DFT results

Q: What does r2SCAN give for the point defect Cl_N in V4N2PAs (space group P-6m2, hexagonal) (substituted fraction x = 1/8)?
A: The unit-cell edge length a is 3.106 Å, the unit cell dimension c is 11.27 Å, the mean distance between the dopant and its 6 nearest neighbours is 2.485 Å and the lattice volume change on a per-atom basis is 4.428 %.

Q: What does r2SCAN give for the point defect Cd_Al in Ni7Al (space group Fm-3m, cubic) (substituted fraction x = 1/4)?
A: The unit-cell edge length a is 7.046 Å, the mean distance between the dopant and its 12 nearest neighbours is 2.555 Å and the lattice volume change on a per-atom basis is 1.750 %.

Q: What does HSE06 give for the point defect Cd_Zn (site 1 of 2) in ordered Mg0.625Zn0.375O (space group R-3m, rhombohedral) (16.7% Cd-doped)?
A: The unit-cell edge length a is 3.006 Å, the unit cell dimension c is 59.22 Å, the mean distance between the dopant and its 6 nearest neighbours is 2.302 Å and the lattice volume change on a per-atom basis is 2.082 %.

Q: What does r2SCAN give for Sr2PtPd3Ga4 (space group P-4m2, tetragonal)?
A: The unit-cell edge length a is 4.425 Å and the unit cell dimension c is 10.16 Å.

Task: estimate the r2SCAN result for Sc3P2Bi (space group P6_3/mmc, hexagonal).
Answer: unit-cell edge length a 3.832 Å and unit cell dimension c 20.00 Å

Q: What does r2SCAN give for MnGaGe (space group P4/nmm, tetragonal)?
A: The unit-cell edge length a is 4.033 Å and the unit cell dimension c is 5.882 Å.
As measured, it has a = 3.963, c = 5.895 Å (Cu2Sb type).

Task: estimate the r2SCAN result for the point defect Cr_Ge in Y5Ge3 (space group P6_3/mcm, hexagonal) (substituted fraction x = 1/12).
Answer: unit-cell edge length a 8.515 Å, unit cell dimension c 6.441 Å, mean distance between the dopant and its 11 nearest neighbours 3.222 Å and lattice volume change on a per-atom basis 0.743 %

Task: estimate the r2SCAN result for ordered Sn0.25Ge0.75 (space group P3m1, trigonal).
Answer: unit-cell edge length a 4.149 Å and unit cell dimension c 13.84 Å

Task: estimate the r2SCAN result for the point defect Sc_Au in Au3Cu (space group Pm-3m, cubic) (substituted fraction x = 1/24).
Answer: unit-cell edge length a 4.019 Å, mean distance between the dopant and its 12 nearest neighbours 2.835 Å and lattice volume change on a per-atom basis 0.493 %

Q: What does r2SCAN give for Se substituting for Cl in MgInCl3 (space group Pm-3m) (1 in 24)?
A: The unit-cell edge length a is 4.990 Å.

Task: estimate the r2SCAN result for the point defect Fe_Ir in TiTaIr2Co4 (space group P4mm, tetragonal) (substituted fraction x = 1/8).
Answer: unit-cell edge length a 3.792 Å, unit cell dimension c 7.123 Å and lattice volume change on a per-atom basis 1.853 %

Q: What does r2SCAN give for the point defect Zn_Mg in Mg2TaPt3 (space group P4/mmm, tetragonal) (substituted fraction x = 1/8)?
A: The unit-cell edge length a is 2.890 Å, the unit cell dimension c is 11.21 Å, the mean distance between the dopant and its 12 nearest neighbours is 2.781 Å and the lattice volume change on a per-atom basis is -0.828 %.

Q: What does r2SCAN give for Hg2GeSiP4 (space group I-4)?
A: The unit-cell edge length a is 5.691 Å and the unit cell dimension c is 10.75 Å.

Q: What does r2SCAN give for WMn2 (space group Fd-3m, cubic)?
A: The unit-cell edge length a is 6.630 Å.

Task: estimate the r2SCAN result for Mg3Ir2PtIn3 (space group P-62m).
Answer: unit-cell edge length a 7.600 Å and unit cell dimension c 3.182 Å

Task: estimate the r2SCAN result for the point defect Sn_Ga in a sheet of ordered In0.5Ga0.5S0.5Te0.5 (substituted fraction x = 1/9).
Answer: unit-cell edge length a 3.981 Å, z_max − z_min of the atomic positions 5.254 Å, mean distance between the dopant and its 4 nearest neighbours 2.854 Å and relative variation of the area per atom 0.670 %

Q: What does r2SCAN give for W2IrCo (space group P4/mmm, tetragonal)?
A: The unit-cell edge length a is 3.810 Å and the unit cell dimension c is 3.841 Å.

Task: estimate the r2SCAN+D3(BJ) result for Bi substituting for Sb in SbAsS3 (space group Pnma) (1 in 8) (remark: doubtful: the cells may differ in a second way, such as a distortion that only some of them made, so their differences needn't come from the stated change).
Answer: unit-cell edge length a 11.31 Å, b-axis length 3.739 Å, unit cell dimension c 11.23 Å and lattice volume change on a per-atom basis 0.850 %

Task: estimate the r2SCAN+D3(BJ) result for the point defect P_Se in Ti3Se2 (space group I4/mmm, tetragonal) (substituted fraction x = 1/10).
Answer: unit-cell edge length a 3.346 Å, unit cell dimension c 16.19 Å, mean distance between the dopant and its 5 nearest neighbours 2.465 Å and lattice volume change on a per-atom basis -0.723 %

Task: estimate the r2SCAN+rVV10 result for Au substituting for In (site 2 of 2) in γ-InSe (space group R3m) (12.5% Au).
Answer: unit-cell edge length a 4.086 Å, unit cell dimension c 24.11 Å, mean distance between the dopant and its 4 nearest neighbours 2.573 Å and lattice volume change on a per-atom basis -1.297 %

Q: What does r2SCAN give for Ga substituting for Ge in TaGe2 (space group P3212) (1 in 18)?
A: The unit-cell edge length a is 4.963 Å, the unit cell dimension c is 6.754 Å, the mean distance between the dopant and its 10 nearest neighbours is 2.784 Å and the lattice volume change on a per-atom basis is -0.141 %.

Q: What does PBEsol give for the point defect La_Ba in Ba2CuGa3Ge4 (space group P-4m2, tetragonal) (25% La-doped)?
A: The unit-cell edge length a is 4.606 Å, the unit cell dimension c is 9.894 Å, the mean distance between the dopant and its 18 nearest neighbours is 3.437 Å and the lattice volume change on a per-atom basis is -1.689 %.

Task: estimate the r2SCAN result for Zr2TiAu (space group P4/mmm, tetragonal).
Answer: unit-cell edge length a 3.148 Å and unit cell dimension c 8.085 Å

Task: estimate the r2SCAN result for Co2Pd3Ni3 (space group Cm, monoclinic).
Answer: unit-cell edge length a 10.96 Å, b-axis length 2.642 Å and unit cell dimension c 8.721 Å

Task: estimate the r2SCAN result for Pt6Ga8Ge (space group R-3, rhombohedral).
Answer: unit-cell edge length a 7.365 Å, unit cell dimension c 15.82 Å, mass density 12.07 g/cm^3, ⟨dNN⟩ 2.529 Å and shortest interatomic contact 2.510 Å

Q: What does r2SCAN give for the point defect S_O (3-fold site) in Rb2H2SeO2Cl4 (space group Cmc2_1, orthorhombic) (substituted fraction x = 1/8)?
A: The unit-cell edge length a is 10.44 Å, the b-axis length is 9.969 Å, the unit cell dimension c is 9.486 Å, the mean nearest-neighbor distance dNN of the dopant site is 2.047 Å and the lattice volume change on a per-atom basis is 2.513 %.

Task: estimate the r2SCAN result for the point defect Na_Ca in antiperovskite Ca3SnO (space group Pm-3m, cubic) (16.7% Na-doped).
Answer: unit-cell edge length a 4.807 Å, mean distance between the dopant and its 2 nearest neighbours 2.558 Å and lattice volume change on a per-atom basis -0.655 %

Q: What does r2SCAN+rVV10 give for TaWMo2Se8 (space group P-6m2, hexagonal)?
A: The unit-cell edge length a is 3.346 Å and the unit cell dimension c is 26.13 Å.

Task: estimate the PBEsol result for Ta substituting for U (18-fold site) in UCo4B (space group P6/mmm) (1 in 6) (remark: doubtful).
Answer: unit-cell edge length a 4.771 Å, unit cell dimension c 6.843 Å, mean distance between the dopant and its 18 nearest neighbours 2.751 Å and lattice volume change on a per-atom basis -1.269 %

Q: What does r2SCAN give for the point defect Ga_Ti (3-fold site) in Ti8C5 (space group R-3m, rhombohedral) (substituted fraction x = 1/16)?
A: The unit-cell edge length a is 6.118 Å, the unit cell dimension c is 14.80 Å, the mean distance between the dopant and its 3 nearest neighbours is 2.262 Å and the lattice volume change on a per-atom basis is -0.478 %.

Task: estimate the r2SCAN result for Na substituting for Si (site 6 of 7) in 21R-SiC (space group R3m) (14.3% Na).
Answer: unit-cell edge length a 3.081 Å and unit cell dimension c 57.68 Å

Task: estimate the r2SCAN result for Sr3Au4Cu2 (space group C2/m, monoclinic).
Answer: unit-cell edge length a 11.36 Å, b-axis length 4.534 Å, unit cell dimension c 8.897 Å, mass density 8.919 g/cm^3, ⟨dNN⟩ 2.782 Å and cell angle beta (conventional cell) 106.9 °